DFT results

wurtzite ZnO, Pd on the Zn site (Pd_Zn), charge +1, spin 3/2, about C3v symmetry, nucleus: Zn with 4 O at 1.95 to 2.02 Å, 3.24 Å from the atom with the most spin, mean of 3 alike by hybrid DFT (HSE06) => CQ(⁶⁷Zn) 12.8 MHz, η_EFG 0.36, Voronoi spin population of the atom 0.003 electrons, net s-electron spin within the atom's projector augmented-wave sphere -0.001 electrons, p-orbital spin population in the atom's PAW sphere -0.001 electrons, d contribution to the site's PAW-sphere spin magnetisation 0.005 electrons